## tetragonal ZnAuAgSiS4 (#82), (001) in-plane biaxial strain of +2%
PBEsol results
calculated Eg (direct): 0.672 eV

## tetragonal Hf6Ta (#139)
HSE06 results
mean atomic volume: 22.3 Å^3/atom

## tetragonal AlGa4AgSe8 (#111), in the AgIn4AlSe8 lattice
MS2 results
electron effective mass: 0.16 m₀

## tetragonal CuLi2PS4 (#121)
SOGGA11 results
mean atomic volume: 17.9 Å^3/atom

## monoclinic Cd2MgCl6 (#12)
evGW0@r2SCAN results
calculated Eg (direct): 6.576 eV

## cubic Cd3BeS4 (#215)
r2SCAN results
mean atomic volume: 22.2 Å^3/atom

## cubic CaGeSe2 (#227)
LDA results
remark: without LO-TO splitting
top zone-centre optical mode: 241 cm⁻¹

## V3Co4Ge4 (Immm)
PBEsol results
mean atomic volume: 12.8 Å^3/atom

## Mn3Co4Pt (P-4m2), +1.5% shear strain between [100] and [001]
PBEsol results
remark: doubtful: a reported test of magnetic order or of stability may not show what is said of it
maximum local spin moment: 2.861 Bohr magnetons

## monoclinic ReW3O12 (#8)
r2SCAN results
calculated bandgap: 0.00 eV

## trigonal SnHfS2Te2 (#164), (0001) in-plane biaxial strain of +2%
rev-vdW-DF2 results
remark: doubtful
strain-induced change in total energy: 6.814 meV atom⁻¹

## cubic AlCaBr6 (#225)
r2SCAN results
mean atomic volume: 38.0 Å^3/atom

## Y6In2N (Fm-3m)
MACE-MPA-0 (machine-learned potential) results
frequency of the lowest Γ-point optical mode (negative values denote imaginary frequencies): 42.88 cm⁻¹

## Cr8Ru (I4/mmm)
OFR2 results
density of states within about 0.2 eV of the Fermi energy: 0.945 states/eV per atom

## monoclinic Al3InBN5 (#8)
v2-sregTM results
electron effective mass: 0.33 m₀

## rhombohedral Ge3Si3N8 (#146)
LDA results
remark: doubtful
hole conductivity effective mass (directional harmonic mean): 1.392 m₀

## monoclinic AlCuTe2 (#6)
rev-vdW-DF2 results
electron effective mass: 0.42 m₀

## In2Al3NSb4 (R3m)
PBEsol results
density of states within about 0.2 eV of the Fermi energy: 0.185 states/eV per atom

## trigonal CdMgSe2 (#156)
LDA results
heat of formation: -0.85 eV/atom

## monoclinic Al4CaBaO8 (#6), (100) biaxial strain, ε∥ = -2.25%, ε⊥ = 0
rigid-ion Morse (force field) results
strain-induced change in total energy: 12.22 meV atom⁻¹
direction-averaged in-plane stress σip (positive for tension): -8.382 GPa

## orthorhombic Cr2B3 (#63), [010] axis strained uniaxially by +1%
r2SCAN results
density of states within about 0.2 eV of the Fermi energy: 0.570 states/eV per atom
strain-induced change in total energy: 1.213 meV atom⁻¹
stress along the uniaxial loading direction (positive for tension): 5.416 GPa

## orthorhombic RuTiZrPb3O9 (#38), (100) biaxial strain, ε∥ = +2.4%, ε⊥ = 0
MACE-MPA-0 (machine-learned potential) results
strain-induced change in total energy: 10.53 meV atom⁻¹
direction-averaged in-plane stress σip (positive for tension): 4.693 GPa

## C7H5NO5 (P-1), +0.8% biaxial strain in the (100) plane
r2SCAN+rVV10 results
calculated Eg (direct): 2.676 eV

## tetragonal Pd2TiZr (#123), (001) in-plane biaxial strain of -0.5%
r2SCAN results
density of states within about 0.2 eV of the Fermi energy: 0.824 states/eV per atom
mean Fermi speed: 4.072 10⁵ m/s
strain-induced change in total energy: 0.445 meV atom⁻¹
direction-averaged in-plane stress σip (positive for tension): -0.967 GPa